Simulation summary

formula; case; theory; remark; adiabatic ionization energy [eV]; vertical electron affinity [eV]; adiabatic electron affinity [eV]; anion vertical detachment energy [eV]
gaseous TaCl5(thf); name: pentachloro(tetrahydrofuran)tantalum; ωB97M-V//ωB97X-D3(BJ); not checked against measurements; 9.48; 2.05; 2.37; 2.63